copper zinc sulfide (Cu3Zn2S5) in R3m by r2SCAN meta-GGA => width of the clear window above the lowest plasmon 0.41 eV, width of the hyperbolic range of photon energy 0.12 eV, chroma C* 59, lightness L* 45, redness a* 57, yellowness b* 15